V4AlC2P in P-6m2 | PET-OMAD-S (machine-learned potential) | lowest zone-center optical phonon frequency (negative if imaginary): 134.3 cm⁻¹
La3AuS6 in P-1, -3.6% biaxial strain in (001), no Poisson relaxation | PET-OMat-S (machine-learned potential) | lowest zone-center optical phonon frequency (negative if imaginary): 26.05 cm⁻¹
BaCaPF in P4/nmm | BEEF-vdW | lowest zone-center optical phonon frequency (negative if imaginary): 32.37 cm⁻¹
RuAl2 in I4/mmm, +2.25% strain along the [001] axis, no transverse cell relaxation | PBEsol | lowest zone-center optical phonon frequency (negative if imaginary): 236.6 cm⁻¹
SnPbGe4S2Te4 in Cm, +3% biaxial strain in (001), no Poisson relaxation | r²SCAN | lowest zone-center optical phonon frequency (negative if imaginary): 32.65 cm⁻¹
K2AgRhH6 in P-3m1, same cell size and shape as Rb2AgRhH6 | WC | lowest zone-center optical phonon frequency (negative if imaginary): -33.82 cm⁻¹
InAl3P3Bi in P3m1 | PET-MAD-S 1.6 (machine-learned potential) | lowest zone-center optical phonon frequency (negative if imaginary): 43.31 cm⁻¹
InGaTlSb3 in Cc | PET-MAD-S 1.6 (machine-learned potential) | lowest zone-center optical phonon frequency (negative if imaginary): 29.95 cm⁻¹
SrCaAuBi in F-43m | LDA | lowest zone-center optical phonon frequency (negative if imaginary): 36.78 cm⁻¹
LaPdGe2Si in I4mm, -1% biaxial strain parallel to (100) | MACE-MPA-0 (machine-learned potential) | lowest zone-center optical phonon frequency (negative if imaginary): 86.31 cm⁻¹
BaHOBr in P63mc | HSE06 | lowest zone-center optical phonon frequency (negative if imaginary): 21.99 cm⁻¹
Cs2Sn2Cl5I in Amm2, +2% biaxial strain in (001), no Poisson relaxation | PBEsol | lowest zone-center optical phonon frequency (negative if imaginary): -72.03 cm⁻¹